Calculated properties

Calculations on GaInScMg (Pmmm) with HSE06 yield a density of states within about 0.2 eV of the Fermi level of 0.248 states/eV per atom, a mean Fermi velocity of 9.109 10⁵ m/s, a shear modulus (Hill average) of 50.64 GPa, a Young's modulus (Hill average) of 121.3 GPa, a Poisson's ratio (Hill average) of 0.198 and a longitudinal speed of sound in a polycrystal of 5.058 km/s.

With r2SCAN+rVV10, we obtain for CdNi6Ta (P4/mmm) (cell parameters taken from TaNi6In) a density of states within about 0.2 eV of the Fermi level of 0.832 states/eV per atom.